Calculated properties

H₂HfO₆W in R-3 by GGA-PBEsol → mean electron effective mass 0.62 m_e
AlN₃ScY in Imm2 by GGA-PBE (remark: doubtful) → mean electron effective mass 0.30 m_e